amorphous InGaZnO4 of low density (4.75 g/cm³), O atom (neighbours Ga at 1.77 Å (which has 4 O), Zn at 1.94 Å (4 O), Zn at 1.96 Å (3 O)), defect-free, quenched sample 7, 1 eV broadening, energy scale calibrated to ZnO's measured peak by r²SCAN with half a core hole (remark: not checked against measurements; a learned potential made the glass) => σ_peak (O K-edge absorption, 1st of 3 peaks) 0.85 Mb, σ_peak (O K-edge, 2nd of 3 peaks) 1.04 Mb, O K-edge absorption cross section at the 3rd of 3 peaks 1.03 Mb
a-In–Ga–Zn–O with cation ratio In:Ga:Zn = 1:4:1, O atom (neighbours Ga at 1.84 Å (which has 5 O), Ga at 1.89 Å (5 O), Ga at 2.01 Å (6 O)), defect-free, quenched sample 3, 1 eV broadening, energy scale calibrated to ZnO's measured peak by LAK with a full core hole on r²SCAN geometries (remark: not checked against measurements; a learned potential made the glass) => σ_peak (O K-edge absorption, 1st of 3 peaks) 0.99 Mb, σ_peak (O K-edge, 2nd of 3 peaks) 0.88 Mb, O K-edge absorption cross section at the 3rd of 3 peaks 0.87 Mb